DFT results

When PbRbBr<sub>2</sub>Cl [No. 140] is calculated with r²SCAN+rVV10, the n-type DOS effective mass is 0.60 m_e, the effective conduction band density of states (300 K) is 1.2e+19 cm⁻³, the energy separation to the next conduction band is 0.00 eV, the m<sub>h</sub>* is 0.29 m_e, the density of states effective mass of holes is 0.28 m_e and the valence band effective density of states N<sub>v</sub> at 300 K is 3.7e+18 cm⁻³.